{"compound": "C15 NbCo2", "space_group": "Fd-3m", "method": "PBEsol", "remark": "doubtful", "total magnetic moment per atom [μ_B/atom]": 0.0}
{"compound": "Fe₂PI", "space_group": "R3̄m", "method": "r²SCAN", "total magnetic moment per atom [μ_B/atom]": 0.7}
{"compound": "NiPtCo₂", "space_group": "Pmmm", "method": "PBEsol", "total magnetic moment per atom [μ_B/atom]": 1.2}
{"compound": "SnEuN₂", "space_group": "P3m1", "method": "r²SCAN", "total magnetic moment per atom [μ_B/atom]": 1.6}
{"compound": "NiCoRuCu", "space_group": "F4̄3m", "method": "LDA (VWN)", "total magnetic moment per atom [μ_B/atom]": 0.7}
{"compound": "V₂Te₃", "space_group": "R3̄", "system": "(0001)-plane biaxial strain: +1%", "method": "PBE", "total magnetic moment per atom [μ_B/atom]": 0.8}
{"compound": "CuNi₄La", "space_group": "P6̄m2", "system": "+0.5% uniaxial strain parallel to [0001]", "method": "LDA", "remark": "doubtful", "total magnetic moment per atom [μ_B/atom]": 0.0}
{"compound": "VSi₅C₆", "space_group": "P3m1", "system": "collinear AFM, moments changing sign from one (101̄0) plane to the next", "method": "PBEsol", "total magnetic moment per atom [μ_B/atom]": 0.0}
{"compound": "MoK₃F₆", "space_group": "Fm3̄m", "system": "at a pressure of 5 GPa", "method": "HSE06@PBE", "total magnetic moment per atom [μ_B/atom]": 0.3}
{"compound": "Pt₂Pd₃Fe₅", "space_group": "R3̄m", "method": "LAK", "total magnetic moment per atom [μ_B/atom]": 1.8}
{"compound": "Mo2Fe", "space_group": "Fmmm", "method": "PBE", "remark": "doubtful", "total magnetic moment per atom [μ_B/atom]": 0.7}
{"compound": "InFeBaF₇", "space_group": "C2/c", "method": "PBE+U", "total magnetic moment per atom [μ_B/atom]": 0.4}
{"compound": "NbDySrBaO₆", "space_group": "F4̄3m", "method": "PBE", "total magnetic moment per atom [μ_B/atom]": 0.5}
{"compound": "MgCo₄Ge", "space_group": "P6̄m2", "system": "at a pressure of 10 GPa", "method": "LDA", "total magnetic moment per atom [μ_B/atom]": 0.5}
{"compound": "Co₅PtFeMn", "space_group": "Pmmm", "method": "PBE", "total magnetic moment per atom [μ_B/atom]": 1.8}
{"compound": "HfVO4", "space_group": "I-4m2", "method": "PBE+U", "total magnetic moment per atom [μ_B/atom]": 0.2}
{"compound": "NiCu", "space_group": "P6̄m2", "system": "lattice fixed to that of PdNi", "method": "LDA (VWN)", "remark": "doubtful", "total magnetic moment per atom [μ_B/atom]": 0.0}
{"compound": "La2Co3", "space_group": "Cmce", "system": "+1.6% uniaxial strain along [001]", "method": "r²SCAN+rVV10", "total magnetic moment per atom [μ_B/atom]": 0.5}
{"compound": "MgCuZn4O6", "space_group": "P3m1", "system": "+3% biaxial strain in the (0001) plane", "method": "PBE", "total magnetic moment per atom [μ_B/atom]": 0.0}
{"compound": "MnNi3N", "space_group": "P4/mmm", "method": "PBEsol", "total magnetic moment per atom [μ_B/atom]": 0.7}
{"compound": "NiFeB₂", "space_group": "I4₁md", "method": "MS2", "total magnetic moment per atom [μ_B/atom]": 0.3}
{"compound": "VCrNi₂O₆", "space_group": "P2₁/m", "method": "PBE+U", "total magnetic moment per atom [μ_B/atom]": 0.1}
{"compound": "PdNiMn₂", "space_group": "P4/mmm", "method": "LDA (VWN)", "total magnetic moment per atom [μ_B/atom]": 0.0}
{"compound": "FeMgO₂", "space_group": "R3̄m", "method": "PBE", "total magnetic moment per atom [μ_B/atom]": 1.0}
{"compound": "CoGe", "space_group": "R3̄m", "method": "PBE", "total magnetic moment per atom [μ_B/atom]": 0.1}
{"compound": "FeBiS₃", "space_group": "R3m", "system": "at a pressure of 8 GPa", "method": "PBEsol", "remark": "doubtful", "total magnetic moment per atom [μ_B/atom]": 0.3}
{"compound": "Mn₂CaGe₂", "space_group": "I4/mmm", "method": "PBE", "total magnetic moment per atom [μ_B/atom]": 0.9}
{"compound": "Co₂Na₃O₄", "space_group": "Cmcm", "method": "PBE+U", "total magnetic moment per atom [μ_B/atom]": 0.3}
{"compound": "CoMnB₈", "space_group": "P2/m", "system": "+3% biaxial strain in (001), no Poisson relaxation", "method": "vdW-DF-cx", "total magnetic moment per atom [μ_B/atom]": 0.1}
{"compound": "FeTaSe2Te2", "space_group": "P-6m2", "method": "HSE03", "total magnetic moment per atom [μ_B/atom]": 0.2}
{"compound": "spinel CuGa2O4", "space_group": "Fd-3m", "method": "LDA", "total magnetic moment per atom [μ_B/atom]": 0.1}
{"compound": "NiRu₅Ta₂Ti₂", "space_group": "P4mm", "system": "-1.2% uniaxial strain parallel to [100]", "method": "PBEsol", "total magnetic moment per atom [μ_B/atom]": 0.1}